{"formula": "gaseous Sn(OH)(iPr-amd)⁺", "case": "doublet, cation of: (N,N'-diisopropylacetamidinato)(hydroxo)tin", "xc": "ωB97X-D3(BJ)", "Hirshfeld charge on the Sn atom [e]": 0.53, "Hirshfeld charge on the hydroxo ligand [e]": -0.23, "Hirshfeld charge on the N,N'-diisopropylacetamidinato ligand [e]": 0.70, "Hirshfeld spin population on the Sn atom": 0.00, "Hirshfeld spin population on the hydroxo ligand": 0.01, "Hirshfeld spin population on the N,N'-diisopropylacetamidinato ligand": 0.99}
{"formula": "bare hexagonal La2O3(0001)", "case": "surface O atom (bonded to O and 4 La; 2.1 Å below the adsorbate-free surface's top heavy atom) beside reacted SF6 (split into F4S (on La) and 2 × F (on La)), coverage 0.83 per nm²", "xc": "r²SCAN ΔSCF on r²SCAN+rVV10 geometries", "remark": "its lab check passed, but had no case like this; other products may be lower; a little less sure, as it converged slowly", "core-level O 1s binding energy (from the vacuum level of the adsorbate-free surface, calibrated to one measured line) [eV]": 536.17}